DFT results

compound & symmetry & method & remark & ΔE$_{f}$ [eV atom⁻¹] \\
\hline
NaScCuAgCl$_{6}$ & R3, rhombohedral & MACE-MPA-0 (machine-learned potential) & - & -1.5 \\
IrNi2MgB & P4/mmm & optB86b-vdW & - & -0.3 \\
Sc3AlO & Pm-3m & MACE-MPA-0 (machine-learned potential) & - & -1.5 \\
SrNiAuZn2 & Cmcm & r2SCAN & - & -0.4 \\
Ga$_{2}$Al$_{5}$P$_{4}$Bi$_{3}$ & R3m, rhombohedral & PBEsol & - & -0.1 \\
Ag$_{3}$CuNi$_{2}$Sn$_{2}$ & Amm2, orthorhombic & LDA & doubtful: it includes the strain energy of another functional's geometry & 0.1 \\
PtCu$_{5}$ & P$\bar{6}$2m, hexagonal & HSE06 & doubtful: it includes the strain energy of another functional's geometry & -0.1 \\
Cd2Sn2NAs3 & C2 & HSE06 & - & 0.0 \\